A Fe-on-vanadium substitution in L10 VRh (1 in 16) was studied in PBEsol, where its energy of substitution equals 0.36 eV.
Within TM, Hg substituting for Ga in HfCoNiGa [F-43m] (1 in 8) (remark: doubtful: it includes the strain energy of another functional's geometry) is found to have an energy of substitution of 1.40 eV.
Zr substituting for W (site 1 of 2) in TiTaW2Co12 [Amm2] (1 in 4) was studied in PBEsol, where its energy of substitution equals -0.24 eV.
Sn substituting for As in ScAsS3 [Pnma] (1 in 8) was studied in mBEEF (remark: doubtful: it includes the strain energy of another functional's geometry), where its energy of substitution equals -0.11 eV.
Within r²SCAN+D3(BJ)-ATM, Al substituting for Ga in chalcopyrite AgGaSe2 [I-42d] (1 in 10) is found to have an energy of substitution of -0.77 eV.
An Au-on-Cu substitution in Cu1 Mg2 Ni1 [#225] (1 in 8) was studied in LAK (remark: doubtful: it includes the strain energy of another functional's geometry), where its energy of substitution equals -0.85 eV.
Within BEEF-vdW, an In-on-Y substitution in O1 Sc4 Y1 [#63] (1 in 4) is found to have an energy of substitution of -0.90 eV.
A Ga-on-In substitution in In1 S2 Y4 [#11] (1 in 4) was studied in PET-MAD-S 1.6 (machine-learned potential), where its energy of substitution equals -0.12 eV.
Within LDA, Sb substituting for Te (site 4 of 4) in TiGeTe4 [Cmc21] (1 in 24) (remark: doubtful: it includes the strain energy of another functional's geometry) is found to have an energy of substitution of 0.44 eV.
Within r²SCAN+SOC, a Zr-on-vanadium substitution in Cr3Si-type V₃Ni (1 in 24) (remark: doubtful: it includes the strain energy of another functional's geometry) is found to have an energy of substitution of 0.81 eV.
Within PBEsol, Li substituting for Pd (site 2 of 2) in Pd2NiAg3Sn2 [Pm] (1 in 8) is found to have an energy of substitution of -0.20 eV.
An Ag-on-Sr substitution in tetragonal strontium hafnate (1 in 6) was studied in r²SCAN+D3(BJ)-ATM, where its energy of substitution equals 8.17 eV.